{"formula": "Si(100)-(2×1):H with one H on each dimer atom", "case": "etch step (*Ge)2(*SiH)SiF + HF(g) + H2O(g) → (*Ge)2SiF2 + *SiH2 + H2O(g) (HF breaking the Si-Si dimer bond, with H2O as the proton's relay; Ge in place of two of the site's Si neighbours), 1.18 nm² surface cell", "xc": "transition-state theory on RPBE//r2SCAN+rVV10", "remark": "r2SCAN+rVV10 missed its lab check on barriers", "log10 of the surface reaction rate constant in s⁻¹ at 25 °C, from the adsorbed state": -12.2}